Calculated properties

With SevenNet-0 (machine-learned potential), we obtain for In₄C₃ [R-3m, No. 166] an energy of formation of 0.91 eV/atom.

Calculations on Mg₂Cd₂Se₃Te [P3m1, No. 156] with PET-MAD-S 1.6 (machine-learned potential) yield an energy of formation of -1.02 eV/atom.

With LDA, we obtain for W₂S₃Se [P3m1, No. 156] (remark: doubtful: it includes the strain energy of another functional's geometry) an energy of formation of -0.91 eV/atom.

With PW91, we obtain for PdSi [P2₁3, No. 198] an energy of formation of -0.34 eV/atom. When PdSi (Pnma) is measured, the formation enthalpy is -57.7 kJ/mol (298 K).

Calculations on VCrN₂ [P6₃/mmc, No. 194] with r2SCAN (remark: doubtful: it includes the strain energy of another functional's geometry) yield an energy of formation of -0.94 eV/atom.

Calculations on Zr₃Ge₃N₈ [Imm2, No. 44] with MACE-MPA-0+D3(BJ) (machine-learned potential) yield an energy of formation of -0.71 eV/atom.

With PBE+U, we obtain for KAg₂CoO₃ [Pnma, No. 62] an energy of formation of -0.87 eV/atom.

Calculations on Pt₅InSi [P4/mmm, No. 123] with PBE yield an energy of formation of -0.53 eV/atom.

Calculations on Pb6Sn2Se3Te5 [Amm2] with PET-OMat-S (machine-learned potential) yield an energy of formation of -0.43 eV/atom.

Calculations on LaFeSc₂O₆ [I-42m, No. 121] with PBE (remark: not the ground state; doubtful: it includes the strain energy of another functional's geometry) yield an energy of formation of -2.66 eV/atom.

Calculations on ErNiSn [Pnma] with PBE yield an energy of formation of -0.67 eV/atom.

With PBEsol, we obtain for CdMg₇S₆Te₂ [P3m1, No. 156] an energy of formation of -1.13 eV/atom.